## Fe5CoB2 [Pmn21], (001) surface
r2SCAN results
surface energy σ: 2.52 J m-2

## TlBi [P21/m], (012) surface
r2SCAN results
remark: perhaps lowered by a distortion
surface energy σ: 0.22 J m-2

## Ti5Sb3 [P63/mcm], (0001)-oriented surface
r2SCAN results
surface energy σ: 1.02 J m-2

## RbHg3Cd3GeAs3S12 [R3], (21-31)-oriented surface
r2SCAN results
surface energy σ: 0.40 J m-2

## Fe2HfGe [Fm-3m], (110)-oriented surface, spin polarisation off
r2SCAN+rVV10 results
surface energy σ: 2.72 J m-2

## Nb19Ge5 [P-3], (0001)-oriented surface
r2SCAN results
surface energy σ: 2.14 J m-2

## BaHfP2 [R-3m], (10-14)-oriented surface
r2SCAN results
surface energy σ: 0.51 J m-2

## ordered NaGa0.5Al0.5Sn2 [P21], (20-1)-oriented surface
r2SCAN results
remark: perhaps lowered by a distortion
surface energy σ: 0.57 J m-2

## CdSiAs2 [P-42c], (103) surface
r2SCAN+rVV10 results
remark: perhaps lowered by a distortion
surface energy σ: 0.74 J m-2

## Zn3FeSe4 [Pmm2], (110)-oriented surface
r2SCAN results
remark: perhaps lowered by a distortion
surface energy σ: 0.74 J m-2

## Ni3Pt [P63/mmc], (20-21)-oriented surface
r2SCAN results
surface energy σ: 2.03 J m-2

## zirconium [R-3m], (10-11)-oriented surface
r2SCAN+D4 results
surface energy σ: 1.80 J m-2
observed: Zr (α (hcp), P63/mmc): mean surface energy = 1.9 J/m²

## LiNiAsO4 [Imma], (001) surface
r2SCAN+U results
surface energy σ: 1.02 J m-2

## ordered KNaSnSbI0.5Br0.5 [R3m], (11-26)-oriented surface
r2SCAN+rVV10 results
remark: may be polar
surface energy σ: 0.48 J m-2

## Li2Ti3Sb3 [P63/mcm], (10-11)-oriented surface
r2SCAN results
surface energy σ: 0.64 J m-2

## In3AsS3 [Cm], (001) surface
r2SCAN+rVV10 results
remark: perhaps lowered by a distortion
surface energy σ: 0.61 J m-2